First-principles data

## magnesium oxide, titanium replacing magnesium, charge 0, spin 1, about C2h symmetry
PBEsol on HSE06 geometries results
net spin on all the Mg atoms: 0.10 electrons
net spin on all the O atoms: 0.30 electrons
net spin on all the Ti atoms: 1.60 electrons

## β-silicon nitride, magnesium replacing silicon adjacent to phosphorus replacing silicon, charge 0, spin 1/2, about C1 symmetry
HSE06 results
net spin on all the Mg atoms: 0.00 electrons
net spin on all the N atoms: 0.99 electrons
net spin on all the P atoms: 0.00 electrons
net spin on all the Si atoms: 0.01 electrons